Q: What does SevenNet-0 (machine-learned potential) give for NaLaVO4 (space group P4/nmm) (remark: not the ground state; without LO-TO splitting)?
A: The highest Γ-point phonon frequency is 872 cm-1.

Q: What does AM05 give for MoAl (space group Cmcm, no. 63)?
A: The DOS within ~0.2 eV of EF is 0.710 states/eV per atom and the average electron speed at the Fermi level is 3.538 10⁵ m/s.

Task: estimate the M06 result for ordered In₀.₂₅Ga₀.₂₅Al₀.₅P₀.₅Sb₀.₅ (space group P2, no. 3) (+1.2% (001) biaxial strain).
Answer: calculated bandgap energy 1.32 eV

Q: What does hybrid DFT (HSE06) give for Al₂Ga₂TiO₈ (space group C2/m, no. 12)?
A: The volumetric mass density is 4.395 g/cc, the average nearest-neighbor distance ⟨dNN⟩ is 1.823 angstrom, the a is 12.07 angstrom, the unit-cell parameter b is 2.982 angstrom, the cell length c is 9.351 angstrom and the angle β between the conventional lattice vectors a and c is 124.0 degrees.